Task: estimate the r²SCAN+SOC result for the (1 0 0) facet of Mg-Pt-In compound MgPtIn in I4mm, no. 107 (film 13.9 angstroms in thickness) (remark: doubtful: it includes the strain energy of another functional's geometry).
Answer: surface energy 1.21 J/m²

Q: What does PET-MAD-S 1.6 (machine-learned potential) give for the (100) surface of InGa4AsSb4 in Imm2 (8.7 Å film)?
A: The surface energy is 0.55 J/m².